First-principles data

1. ZrIrGa2 (Cmcm), (110) surface, 7.7 Å film: r2SCAN density of states within about 0.2 eV of the Fermi level 0.471 states/eV per atom
2. tetragonal SrMnGe(100) surface (P4/nmm), 7.9 Å thin film: PBEsol work function 2.85 eV
3. rhombohedral Ga$_{2}$Al$_{3}$P$_{2}$Sb$_{3}$ (R3m): r2SCAN lattice constant a 4.152 Å, lattice constant c 51.15 Å
4. cubic TiSiO$_{4}$ (titanium orthosilicate) (F$\bar{4}$3m), $\mathrm{Hf_{Ti}}$ center, Hf doping level: 12.5%: r²SCAN+D3(BJ) computed widest gap near the Fermi level 4.591 eV, computed gap between filled and empty levels 4.591 eV
5. La2Ni2Sn (P2/m): r²SCAN+rVV10 density of states within about 0.4 eV of the Fermi level 0.735 states/eV per atom
6. monoclinic Mn$_{3}$Fe$_{6}$CoNi$_{5}$ (Cm): MEAM (force field) shear modulus (Hill average) 56.78 GPa, Young's modulus (Hill average) 153.4 GPa, highest zone-centre vibration of the computed cell 281.9 cm⁻¹, energy of mixing from MnFe2Co2 and MnFe2Ni2 in the R-3m structure -1.544 meV/atom, Poisson's ratio (Hill average) 0.351, longitudinal speed of sound in a polycrystal 5.519 km/s
7. orthorhombic Nb$_{8}$As$_{3}$P$_{5}$ (Cmm2), $\mathrm{V_{P}}^{×}$ center (site 1 of 3), relative to the pure elements, supercell of 32 atoms: PET-MAD-S 1.6 (machine-learned potential) formation energy 4.08 eV
8. Cu3N (Pm-3m): HSE12s computed widest gap near the Fermi level 1.163 eV, computed gap between filled and empty levels 1.163 eV; vs experiment: band gap 1.75 eV
9. TiPdCuIn (F-43m), neutral Ti-on-Cu antisite, 32-atom cell, from the pure elements: HSE06 (remark: doubtful: it includes the strain energy of another functional's geometry) formation energy 0.47 eV
10. monoclinic FePdSb$_{4}$(010) surface (P2$_{1}$/c), 12.7 Å thin film: TASK density of states within about 0.2 eV of the Fermi level 0.341 states/eV per atom
11. tetragonal HfTi$_{5}$N$_{6}$ (P4/mmm), $\mathrm{V_{N}}^{×}$ center (site 3 of 4), calculated in a cell of 48 atoms: SOGGA density of states within about 0.4 eV of the Fermi level 0.426 states/eV per atom
12. KRhF6 (R-3), (11-20) surface, 7.5 Å film: HSE12s electron affinity 7.93 eV
13. IrRuCo2Ni4Al8 (Fmm2): PET-OMat-S (machine-learned potential) shear modulus (Hill average) 53.10 GPa, Young's modulus (Hill average) 144.5 GPa, highest zone-centre vibration of the computed cell 391.9 cm⁻¹, energy of mixing from RuCoNi2Al4 and IrCoNi2Al4 in the Pmm2 structure -3.347 meV/atom, Poisson's ratio (Hill average) 0.360, longitudinal speed of sound in a polycrystal 5.809 km/s
14. HfRhP (P31m), neutral Rh-on-Hf antisite, 27-atom cell: HSE06 density of states within about 0.4 eV of the Fermi level 0.355 states/eV per atom
15. tetragonal Cd$_{3}$HgTe$_{4}$ (I$\bar{4}$2m), $\mathrm{Se_{Te}}$ center, 1 out of 16: PBEsol computed widest gap near the Fermi level 0.228 eV, computed gap between filled and empty levels 0.228 eV; vs experiment: Cd0.75Hg0.25Te (alloy, F-43m): optical gap 1.03 eV (film, electrodeposited, annealed at 300 C, optical absorption)
16. monoclinic Al$_{2}$Ga$_{3}$P$_{2}$As$_{3}$ (Cm): WC (remark: doubtful: it includes the strain energy of another functional's geometry) energy of mixing from Al5P2As3 and Ga5P2As3 in the Imm2 structure -0.207 meV/atom
17. monoclinic YAgS$_{2}$(100) surface (C2), 13.3 Å thin film: LDA (remark: doubtful: it includes the strain energy of another functional's geometry) surface energy 0.70 J/m2
18. IrCo2Ni (P-6m2), (11-20) surface, 5.2 Å film: r²SCAN+rVV10 density of states within about 0.2 eV of the Fermi level 0.928 states/eV per atom, spin polarisation near the Fermi level -67.30 %, largest spin moment on one atom 2.173 μB
19. orthorhombic PbO (lead monoxide) (P2$_{1}$2$_{1}$2$_{1}$), (100) surface, 7.9 Å thin film: PBEsol surface energy 0.38 J/m2
20. triclinic InGa$_{3}$PAs$_{3}$ (P1), $\mathrm{Se_{As}}$ center (next to 2 Ga and 2 In), 1 out of 12: r2SCAN (remark: doubtful) substitution energy 0.27 eV
21. cubic Cr$_{3}$Ge (Pm$\bar{3}$n), $\mathrm{Cd_{Cr}}$ center, 1 out of 24: r2SCAN (remark: doubtful) density of states within about 0.4 eV of the Fermi level 0.700 states/eV per atom, spin polarisation near the Fermi level -1.26 %, net spin moment of the cell 3.26 μB, largest spin moment on one atom 2.109 μB
22. rhombohedral TiSiC$_{2}$ (R3m): PBEsol (remark: doubtful) hole mass (harmonic mean over directions) 1.744 m_e
23. triclinic In$_{3}$Ga$_{3}$P$_{2}$As$_{4}$ (P1): LDA computed gap between filled and empty levels 0.068 eV
24. L10 PtHg(110) surface, 4.2 Å thin film: MACE-MPA-0 (machine-learned potential) surface energy 0.70 J/m2
25. trigonal CoPdNi$_{2}$(11$\bar{2}$0) surface (P3m1), 5.1 Å thin film: PBEsol surface energy 2.29 J/m2
26. tetragonal Ta$_{2}$Mo$_{3}$ (P4/mmm): r²SCAN+SOC density of states within about 0.2 eV of the Fermi level 0.532 states/eV per atom
27. tetragonal Mg$_{2}$MnIr$_{5}$B$_{2}$ (P4/mbm), $\mathrm{Ru_{Ir}}$ center (4-fold site), 1 out of 20: PBEsol (remark: not the ground state) substitution energy 0.33 eV
28. Fe6PdNi5 (Cmmm): PBEsol bulk modulus 209 GPa
29. orthorhombic Ag$_{2}$HgSnSe$_{4}$ (Pmn2$_{1}$), $\mathrm{Mo_{Ag}}$ center, 1 out of 8: PBEsol+SOC net spin moment of the cell 0.995 μB, largest spin moment on one atom 0.622 μB, largest orbital moment on one atom, in size 0.024 μB
30. hexagonal Y$_{3}$RhIn$_{3}$Ge$_{2}$ (P$\bar{6}$2m): r2SCAN lattice constant a 7.272 Å, lattice constant c 4.303 Å, density 7.240 g/cm³, mean distance to the nearest neighbour 2.846 Å, mean distance from In to its 6 nearest neighbours 2.882 Å
31. tetragonal Mg$_{5}$Pd$_{4}$Sn (P4/mmm), $\mathrm{Al_{Mg}}$ center (site 3 of 3), 1 out of 20: r2SCAN density of states within about 0.4 eV of the Fermi level 0.302 states/eV per atom
32. monoclinic BaCuCrTe$_{3}$ (P2$_{1}$/m), $\mathrm{V_{Ba}}^{×}$ center, calculated in a cell of 24 atoms: r²SCAN+rVV10 (remark: doubtful: the moment doesn't fit the electron count, so bands are partly filled on this k-mesh) net spin moment of the cell 10.95 μB, largest spin moment on one atom 3.366 μB